formula & space group & system & theory & remark & result \\
\hline
C1 F1 K1 O3 Sr1 & P6̄m2 & (0001)-plane biaxial strain: -2% & GGA-PBEsol & without LO-TO splitting & maximum zone-center phonon frequency (no LO-TO splitting) 1443 cm^-1 \\
Mg1 S2 Se2 Zn3 & R3m & - & GGA-PBEsol & without LO-TO splitting & maximum zone-center phonon frequency (no LO-TO splitting) 313 cm^-1 \\
Ag4 La3 Te8 Y1 & P1 & - & HSE & - & formation energy per atom -1.18 eV atom⁻¹ \\
As1 Bi2 Sb1 Sr4 Zn2 & Cm & - & PBE0 & - & volume per atom 32.5 Å³/atom \\